First-principles data

crystal, symmetry, system, functional, remark, result, measured
TiMo, Pm-3m, -, LDA, -, density of electronic states g(E) within roughly 0.2 eV on either side of the Fermi level 1.741 states/eV per atom; Fermi velocity averaged over the Fermi surface 4.225 10⁵ m/s, -
YGdTe2, "P-6m2, #187", "+2.4% biaxial strain in (11-20), no Poisson relaxation", PBEsol, doubtful, density of electronic states g(E) within roughly 0.2 eV on either side of the Fermi level 1.254 states/eV per atom; spin polarization near the Fermi level -44.32 %, -
TiMo2Al, Fm-3m, on the lattice of TiRu2Al, PBE, -, density of electronic states g(E) within roughly 0.2 eV on either side of the Fermi level 1.301 states/eV per atom; Fermi velocity averaged over the Fermi surface 3.399 10⁵ m/s, -
Ni2Pd3PtFe2, "Amm2, #38", -, vdW-DF2, -, density of electronic states g(E) within roughly 0.2 eV on either side of the Fermi level 0.843 states/eV per atom; spin polarization near the Fermi level -64.30 %; maximum local spin moment 3.213 μ_B, -
W3Nb2, "C2/m, #12", -, r²SCAN, -, density of electronic states g(E) within roughly 0.2 eV on either side of the Fermi level 0.473 states/eV per atom, -
AgCd, Pm-3m, -, PBEsol, -, density of electronic states g(E) within roughly 0.2 eV on either side of the Fermi level 0.247 states/eV per atom; Fermi velocity averaged over the Fermi surface 15.62 10⁵ m/s, -
MoTaS2Se2, "P-6m2, #187", ε_biax = -1.5% in the (0001) plane, LDA, "doubtful: the average over energy may be far from the value at the Fermi level itself, and can even change the other way", density of electronic states g(E) within roughly 0.2 eV on either side of the Fermi level 0.516 states/eV per atom, -
Zr2Si3C3Sn2, "R3m, #160", at the lattice parameters of Pb2Si3C3Sn2, rev-vdW-DF2, -, density of electronic states g(E) within roughly 0.2 eV on either side of the Fermi level 0.561 states/eV per atom, -
paraelectric hexagonal MnScO3, -, -, PBEsol, -, density of electronic states g(E) within roughly 0.2 eV on either side of the Fermi level 0.134 states/eV per atom; spin polarization near the Fermi level -29.48 %; maximum local spin moment 3.404 μ_B, "MnScO3 (hexagonal YMnO3 type, P63cm): ordered moment 4 μB (for Mn, approximate, neutron diffraction)"
AlCu2Ag, "F-43m, #216", -, PBEsol, -, density of electronic states g(E) within roughly 0.2 eV on either side of the Fermi level 0.264 states/eV per atom; Fermi velocity averaged over the Fermi surface 12.41 10⁵ m/s; single-crystal elastic constant C11 137.6 GPa; single-crystal elastic constant C12 137.9 GPa; single-crystal elastic constant C44 81.32 GPa, -
B20 MnSi, P213, -, PBE, -, density of electronic states g(E) within roughly 0.2 eV on either side of the Fermi level 0.650 states/eV per atom; spin polarization near the Fermi level -42.24 %; maximum local spin moment 0.949 μ_B, "ordered moment 0.4 μB (B20, for Mn, approximate, low-temperature helical phase)"
Sr (strontium), "Im-3m, #229", -, WC, -, density of electronic states g(E) within roughly 0.2 eV on either side of the Fermi level 1.245 states/eV per atom; Fermi velocity averaged over the Fermi surface 2.713 10⁵ m/s, -